First-principles data

Formula, Case, Functional, Remark, Result
isolated Br⁰–Xe⁰ atom pair, "spin treatment: unrestricted, state: lowest found", scalar-relativistic r2SCAN, -, net number of unpaired spins (0.7 Å apart) 1; net number of unpaired spins (0.8 Å apart) 1; net number of unpaired spins (0.9 Å apart) 1; net number of unpaired spins (1 Å apart) 1; net number of unpaired spins (1.1 Å apart) 1; net number of unpaired spins (1.2 Å apart) 1
an isolated pair of neutral He and Ag atoms, "lowest electronic state found, spin-unrestricted", scalar-relativistic r2SCAN, -, net number of unpaired spins (2.2 Å apart) 1; net number of unpaired spins (2.4 Å apart) 1; net number of unpaired spins (2.6 Å apart) 1; net number of unpaired spins (2.8 Å apart) 1
isolated neutral Se–Se atom pair, "spin treatment: unrestricted, state: lowest found", scalar-relativistic r2SCAN, -, net number of unpaired spins (1.2 Å apart) 2; net number of unpaired spins (1.3 Å apart) 2; net number of unpaired spins (1.4 Å apart) 2; net number of unpaired spins (1.5 Å apart) 2; net number of unpaired spins (1.6 Å apart) 2; net number of unpaired spins (1.8 Å apart) 2
isolated neutral Cu–Cu atom pair, "spin treatment: unrestricted, state: lowest found", scalar-relativistic r2SCAN, "spin-contaminated, so the true ground state's may differ", net number of unpaired spins (1.1 Å apart) 0.00; net number of unpaired spins (1.2 Å apart) 0.00
isolated Sc⁰–Ta⁰ atom pair, "spin treatment: unrestricted, state: lowest found", scalar-relativistic PBE0, unlike r2SCAN's, net number of unpaired spins (1.3 Å apart) 2; net number of unpaired spins (1.4 Å apart) 2; net number of unpaired spins (1.5 Å apart) 2; net number of unpaired spins (1.6 Å apart) 2
isolated Ge⁰–Ag⁰ atom pair, "spin treatment: unrestricted, state: lowest found", scalar-relativistic r2SCAN, -, net number of unpaired spins (0.7 Å apart) 1; net number of unpaired spins (0.8 Å apart) 1; net number of unpaired spins (0.9 Å apart) 1; net number of unpaired spins (1 Å apart) 3; net number of unpaired spins (1.1 Å apart) 3; net number of unpaired spins (1.2 Å apart) 3
isolated F⁰–Sn⁰ atom pair, "spin treatment: unrestricted, state: lowest found", scalar-relativistic r2SCAN, -, net number of unpaired spins (0.5 Å apart) 3; net number of unpaired spins (0.6 Å apart) 1; net number of unpaired spins (0.7 Å apart) 1; net number of unpaired spins (0.8 Å apart) 1; net number of unpaired spins (0.9 Å apart) 3; net number of unpaired spins (1 Å apart) 3
isolated Ni⁰–Sn⁰ atom pair, "spin treatment: unrestricted, state: lowest found", scalar-relativistic Hartree-Fock, unlike r2SCAN's, net number of unpaired spins (1.5 Å apart) 4; net number of unpaired spins (1.6 Å apart) 4; net number of unpaired spins (1.8 Å apart) 4
isolated Cl⁰–Ar⁰ atom pair, "spin treatment: unrestricted, state: lowest found", scalar-relativistic r2SCAN, -, net number of unpaired spins (2.8 Å apart) 1; net number of unpaired spins (3 Å apart) 1
isolated Fe⁰–Zr⁰ atom pair, "spin treatment: unrestricted, state: lowest found", scalar-relativistic r2SCAN, -, net number of unpaired spins (0.6 Å apart) 2; net number of unpaired spins (0.7 Å apart) 0.00; net number of unpaired spins (0.8 Å apart) 0.00; net number of unpaired spins (0.9 Å apart) 0.00; net number of unpaired spins (1 Å apart) 0.00; net number of unpaired spins (1.1 Å apart) 0.00
an isolated pair of neutral Cl and Ge atoms, "lowest electronic state found, spin-unrestricted", scalar-relativistic MP2, unlike r2SCAN's, net number of unpaired spins (0.5 Å apart) 1
isolated Ne⁰–Mn⁰ atom pair, "spin treatment: unrestricted, state: lowest found", scalar-relativistic r2SCAN, -, net number of unpaired spins (0.9 Å apart) 1; net number of unpaired spins (1 Å apart) 3; net number of unpaired spins (1.1 Å apart) 3; net number of unpaired spins (1.2 Å apart) 3; net number of unpaired spins (1.3 Å apart) 3; net number of unpaired spins (1.4 Å apart) 5
an isolated pair of neutral Cl and Re atoms, "lowest electronic state found, spin-unrestricted", scalar-relativistic r2SCAN, -, net number of unpaired spins (1.3 Å apart) 0.00; net number of unpaired spins (1.4 Å apart) 2; net number of unpaired spins (1.5 Å apart) 4; net number of unpaired spins (1.6 Å apart) 4; net number of unpaired spins (1.8 Å apart) 4; net number of unpaired spins (2 Å apart) 4
an isolated pair of neutral Cl and Cu atoms, "lowest electronic state found, spin-unrestricted", scalar-relativistic r2SCAN, -, net number of unpaired spins (0.2 Å apart) 2; net number of unpaired spins (0.25 Å apart) 2; net number of unpaired spins (0.3 Å apart) 2; net number of unpaired spins (0.35 Å apart) 2; net number of unpaired spins (0.4 Å apart) 2; net number of unpaired spins (0.45 Å apart) 2
isolated S⁰–Kr⁰ atom pair, "spin treatment: unrestricted, state: lowest found", scalar-relativistic r2SCAN, -, net number of unpaired spins (3 Å apart) 2; net number of unpaired spins (3.25 Å apart) 2
isolated S⁰–Zr⁰ atom pair, "spin treatment: unrestricted, state: lowest found", scalar-relativistic PBE0, unlike r2SCAN's, net number of unpaired spins (1.1 Å apart) 2; net number of unpaired spins (1.2 Å apart) 2; net number of unpaired spins (1.3 Å apart) 2; net number of unpaired spins (1.4 Å apart) 0.00; net number of unpaired spins (1.5 Å apart) 0.00; net number of unpaired spins (1.6 Å apart) 0.00
isolated Zr⁰–Cs⁰ atom pair, "spin treatment: unrestricted, state: lowest found", scalar-relativistic r2SCAN, -, net number of unpaired spins (2.4 Å apart) 3; net number of unpaired spins (2.6 Å apart) 5; net number of unpaired spins (2.8 Å apart) 5; net number of unpaired spins (3 Å apart) 3
isolated Si⁰–Ga⁰ atom pair, "spin treatment: unrestricted, state: lowest found", scalar-relativistic r2SCAN, -, net number of unpaired spins (0.5 Å apart) 1; net number of unpaired spins (0.6 Å apart) 1; net number of unpaired spins (0.7 Å apart) 1; net number of unpaired spins (0.8 Å apart) 1; net number of unpaired spins (0.9 Å apart) 1; net number of unpaired spins (1 Å apart) 1
isolated Cd⁰–Lu⁰ atom pair, "spin treatment: unrestricted, state: lowest found", scalar-relativistic LDA, unlike r2SCAN's, net number of unpaired spins (2 Å apart) 1
an isolated pair of neutral Zr and Sb atoms, "lowest electronic state found, spin-unrestricted", scalar-relativistic r2SCAN, "spin-contaminated, so the true ground state's may differ", net number of unpaired spins (1.2 Å apart) 1
isolated Se⁰–Te⁰ atom pair, "spin treatment: unrestricted, state: lowest found", scalar-relativistic r2SCAN, -, net number of unpaired spins (0.9 Å apart) 2; net number of unpaired spins (1 Å apart) 2; net number of unpaired spins (1.1 Å apart) 2; net number of unpaired spins (1.2 Å apart) 2; net number of unpaired spins (1.3 Å apart) 2; net number of unpaired spins (1.4 Å apart) 2
an isolated pair of neutral Si and Te atoms, "lowest electronic state found, spin-unrestricted", scalar-relativistic Hartree-Fock, unlike r2SCAN's, net number of unpaired spins (0.4 Å apart) 2
an isolated pair of neutral He and Ar atoms, "lowest electronic state found, spin-unrestricted", scalar-relativistic r2SCAN, -, net number of unpaired spins (2.8 Å apart) 0.00
isolated Mo⁰–W⁰ atom pair, "spin treatment: unrestricted, state: lowest found", scalar-relativistic r2SCAN, -, net number of unpaired spins (0.35 Å apart) 0.00; net number of unpaired spins (0.4 Å apart) 2; net number of unpaired spins (0.45 Å apart) 2; net number of unpaired spins (0.5 Å apart) 2; net number of unpaired spins (0.6 Å apart) 2; net number of unpaired spins (0.7 Å apart) 2